Simulation summary

At the LAK on r2SCAN geometries level, an O atom (bonded to 3 In; 3.38 Å from the defect) at an O vacancy (charge +2; the missing O was bonded to 3 In; nearest metals In at 2.0 Å, In at 2.5 Å, In at 3.4 Å, In at 3.5 Å and In at 3.7 Å) in amorphous InZnO_x (In/Zn = 2/1) (remark: such values missed their lab check; a learned potential made the glass) shows a ¹⁷O quadrupolar coupling constant C_Q of 3.90 MHz.
At the r2SCAN level, an O atom (bonded to 1 Ga and 3 Zn; 3.79 Å from the defect) at an O vacancy (charge 0; the missing O was bonded to 2 Ga and 1 Zn; nearest metals Ga at 1.4 Å, Zn at 1.8 Å, Ga at 2.0 Å, Zn at 3.1 Å and Zn at 3.2 Å) in amorphous GaZnO_x (Ga/Zn = 1/1) (remark: such values missed their lab check; a learned potential made the glass) shows a ¹⁷O quadrupolar coupling constant C_Q of 1.89 MHz and an asymmetry parameter η of the electric field gradient tensor of 0.82.
According to HSE06 on r2SCAN geometries, an O atom (bonded to 3 Ga at 1.85 to 2.05 Å) in amorphous Ga-Zn oxide (Ga:Zn = 5:1) (defect-free, quenched sample 7) (remark: such values missed their lab check; a learned potential made the glass) has a ¹⁷O quadrupolar coupling constant C_Q of 6.00 MHz.
According to r2SCAN, an O atom (bonded to 2 In and 2 Zn; 2.71 Å from the defect) at an O vacancy holding two H (charge 0; as two H on metals; the missing O was bonded to 1 In and 3 Zn; nearest metals Zn at 1.9 Å, Zn at 2.0 Å, In at 2.1 Å, Zn at 2.7 Å and Zn at 2.9 Å) in amorphous InZnO_x (In/Zn = 1/2) (remark: such values missed their lab check; a learned potential made the glass) has a ¹⁷O quadrupolar coupling constant C_Q of -3.03 MHz and an asymmetry parameter η of the electric field gradient tensor of 0.52.
At the HSE06 on r2SCAN geometries level, an O atom (bonded to 1 In and 2 Ga; 2.56 Å from the defect) at an O vacancy (charge 0; the missing O was bonded to 2 In and 2 Ga; nearest metals Ga at 1.0 Å, Ga at 2.2 Å, In at 2.2 Å, In at 2.8 Å and Ga at 3.2 Å) in amorphous In-Ga oxide (In:Ga = 1:5) (remark: such values missed their lab check; a learned potential made the glass) shows a ¹⁷O quadrupolar coupling constant C_Q of 5.69 MHz.
According to LAK on r2SCAN geometries, an O atom (bonded to 3 Ga; 3.02 Å from the defect) at an O vacancy holding two H (charge 0; as two H on metals; the missing O was bonded to 1 In, 1 Ga and 1 Zn; nearest metals Zn at 2.1 Å, Ga at 2.2 Å, In at 2.6 Å, Ga at 2.8 Å and Zn at 3.1 Å) in a-In–Ga–Zn–O with cation ratio In:Ga:Zn = 1:4:1 (remark: such values missed their lab check; a learned potential made the glass) has a ¹⁷O quadrupolar coupling constant C_Q of 3.68 MHz.
According to r2SCAN, an O atom (bonded to 2 In and 2 Ga at 1.89 to 2.34 Å) in amorphous InGaO_x (In/Ga = 1/2) (quenched sample no. 8, free of defects) (remark: such values missed their lab check; a learned potential made the glass) has a ¹⁷O quadrupolar coupling constant C_Q of -2.99 MHz and an asymmetry parameter η of the electric field gradient tensor of 0.88.
At the HSE06 on r2SCAN geometries level, an O atom (bonded to 3 In and 1 Ga; 2.91 Å from the defect) at an O vacancy holding one H (charge -1; as H on metal; the missing O was bonded to 2 In and 1 Ga; nearest metals Ga at 1.5 Å, In at 2.0 Å, In at 2.6 Å, In at 3.2 Å and Ga at 3.2 Å) in amorphous In-Ga oxide (In:Ga = 2:1) (remark: such values missed their lab check; a learned potential made the glass; it may ionize in a larger cell; metals trap two of the electrons, and in HSE06 such forms are almost never as stable as charge +1) shows a ¹⁷O quadrupolar coupling constant C_Q of 2.35 MHz.
At the r2SCAN level, an O atom (bonded to 3 Ga; 3.34 Å from the defect) at interstitial H (charge -1; as a hydroxyl; nearest metals Ga at 2.4 Å, Ga at 2.5 Å, In at 2.6 Å, Ga at 2.8 Å and In at 3.2 Å) in a-In–Ga–Zn–O with cation ratio In:Ga:Zn = 2:3:1 (remark: such values missed their lab check; a learned potential made the glass; the structure isn't a minimum in HSE06; metals trap two of the electrons, and in HSE06 such forms are almost never as stable as charge +1) shows a ¹⁷O quadrupolar coupling constant C_Q of 6.07 MHz and an asymmetry parameter η of the electric field gradient tensor of 0.24.
At the HSE06 on r2SCAN geometries level, an O atom (bonded to 4 In at 2.14 to 2.27 Å) in a-In–Ga–Zn–O with cation ratio In:Ga:Zn = 3:2:1 (quenched sample no. 5, free of defects) (remark: such values missed their lab check; a learned potential made the glass) shows a ¹⁷O quadrupolar coupling constant C_Q of -1.48 MHz.